Calculated properties

transition-state theory on rev-vdW-DF2//r²SCAN+rVV10 gives the reaction N-SiH2(NHtBu)* + NH2 → N-SiH2(NH2)* + NHtBu (ligand's substitution by a radical; following N-H* + SiH2(NHtBu)2 → N-SiH2(NHtBu)* + tBuNH2; the grafted Si is bonded to one NH of the surface) on β-Si3N4(0001) with 6.0 NH2 and 6.0 NH per nm² (1.50 nm² cell) (remark: not checked against measurements; a barrierless path may exist) a log10(rate/s⁻¹) per free site from the gas at 1 Torr, 100 °C of 5.1, a log10(rate/s⁻¹) per free site from the gas at 1 Torr, 200 °C of 4.5, a log10(rate/s⁻¹) per free site from the gas at 1 Torr, 300 °C of 4.1 and a log10(rate/s⁻¹) per free site from the gas at 1 Torr, 400 °C of 3.9.
transition-state theory on rev-vdW-DF2//r²SCAN+rVV10 predicts that the reaction O-BMe2* + NH3 → O-BMe(NH2)* + CH4 (co-reactant's ligand exchange; following O-H* + BMe3 → O-BMe2* + CH4; the grafted B is bonded to one O of the surface) on (101) surface of α-cristobalite SiO<sub>2</sub> with 4.9 Q³ silanols per nm² (1.63 nm² supercell) (remark: r2SCAN+rVV10 missed its lab check on barriers) has a log10(r/s⁻¹) per free site from the gas at 1 Torr and 100 °C of -7.7, a log10(r/s⁻¹) per free site from the gas at 1 Torr and 200 °C of -6.2, a log10(r/s⁻¹) per free site from the gas at 1 Torr and 300 °C of -5.3, a log10(r/s⁻¹) per free site from the gas at 1 Torr and 400 °C of -4.6, a base-10 log of the elementary-step rate constant, in s⁻¹, from the adsorbed initial state at 100 °C of -6.8 and a base-10 log of the elementary-step rate constant, in s⁻¹, from the adsorbed initial state at 200 °C of -3.0.
transition-state theory on HSE06-D3(BJ)//r²SCAN+rVV10 gives the etch step (*Ge)(*GeH)2Ge• + C2F6(g) → (*Ge)(*GeH)2GeF + CF3(CF2)(g) (the dangling bond taking F from C2F6) on Ge(110), with one H on each top Ge atom (1.36 nm² cell) (remark: this method missed its lab check on barriers; semilocal DFT tends to lower or remove radicals' barriers) a log10(r/s⁻¹) for barrier crossing per vacant site from the gas at 1 Torr and 25 °C of -21.0, a log10(r/s⁻¹) for barrier crossing per vacant site from the gas at 1 Torr and 250 °C of -11.0, a log10(r/s⁻¹) for barrier crossing per vacant site from the gas at 1 Torr and 600 °C of -5.4, a log base 10 of the per-second reaction rate constant of the adsorbed species at 25 °C of -12.2 and a log base 10 of the per-second reaction rate constant of the adsorbed species at 250 °C of -1.4.
transition-state theory on RPBE//r²SCAN+rVV10 predicts that the etch step H(g) → H (on the site's neighbour Si), with none of the surface's bonds parted (the first reaction of H• near the Si-Si back bond of (*Si)2SiCl2; once the site has reacted with 1 Cl2) on Si0.5Ge0.5(100)-(2×1), with one Cl on each dimer atom (near the site: one Si that starts bonded to Si at 2.33, Si at 2.35, Si at 2.35 and Ge at 2.41 Å, 1.22 nm² cell) (remark: r2SCAN+rVV10 missed its lab check on barriers; another bond may react more easily; includes the strain of a crowded layer; one random arrangement of the alloy; semilocal DFT tends to lower or remove radicals' barriers; the saddle may be that of another motion) has a log10(r/s⁻¹) for barrier crossing per vacant site from the gas at 1 Torr and 25 °C of -0.5, a log10(r/s⁻¹) for barrier crossing per vacant site from the gas at 1 Torr and 250 °C of 2.0 and a log10(r/s⁻¹) for barrier crossing per vacant site from the gas at 1 Torr and 600 °C of 3.3.
transition-state theory on ωB97M-V//r²SCAN+rVV10 gives the reaction H(g) + F* → HF(g) (abstraction by a radical) at a surface Si atom at a step's edge on H-precovered 4H-SiC(000-1) surface with bilayer steps, bare only where the reaction needs open sites (neighbouring Si atom carrying H, lateral cell area 2.62 nm²) (remark: r2SCAN+rVV10 missed its lab check on barriers) a log10(rate/s⁻¹) per free site from the gas at 1 Torr, 1100 °C of -0.6, a log10(rate/s⁻¹) per free site from the gas at 1 Torr, 1350 °C of 0.5 and a log10(rate/s⁻¹) per free site from the gas at 1 Torr, 1600 °C of 1.3.
transition-state theory on r²SCAN+rVV10 predicts that the reaction Ga(CH3)3(g) + H* → Ga(CH3)2* + CH4(g) (exchange with a surface group; the molecule's C atom bonds to the surface group's H atom, and the rest of the molecule stays on the surface) at a surface N adatom on H-covered InN(0001)-(2×2) surface with N adatoms (1.30 nm² surface cell) (remark: not checked against measurements) has a log10(rate/s⁻¹) per free site from the gas at 1 Torr, 400 °C of 3.8, a log10(rate/s⁻¹) per free site from the gas at 1 Torr, 550 °C of 3.3, a log10(rate/s⁻¹) per free site from the gas at 1 Torr, 700 °C of 3.0, a log10 k<sub>int</sub> (k<sub>int</sub> in s⁻¹, from an intermediate) at 400 °C of 0.7, a log10 k<sub>int</sub> (k<sub>int</sub> in s⁻¹, from an intermediate) at 550 °C of 3.0 and a log10 k<sub>int</sub> (k<sub>int</sub> in s⁻¹, from an intermediate) at 700 °C of 4.6.
transition-state theory on r²SCAN+rVV10 gives the etch step CF3I(g) → CF3 (on 1 O) + I (on 1 Al), with the surface's O-Al and O-Al formed, and O-Al parted (CF3I breaking its C-I bond) on Al<sub>2</sub>O<sub>3</sub> (amorphous, clean surface) (1.11 nm² surface cell) (remark: not checked against measurements; one patch of a glass that a learned potential made) a log10(r/s⁻¹) for barrier crossing per vacant site from the gas at 1 Torr and 25 °C of -12.1, a log10(r/s⁻¹) for barrier crossing per vacant site from the gas at 1 Torr and 250 °C of -6.3, a log10(r/s⁻¹) for barrier crossing per vacant site from the gas at 1 Torr and 600 °C of -3.0, a log base 10 of the per-second reaction rate constant of the adsorbed species at 25 °C of -9.5, a log base 10 of the per-second reaction rate constant of the adsorbed species at 250 °C of -0.1 and a log base 10 of the per-second reaction rate constant of the adsorbed species at 600 °C of 5.0.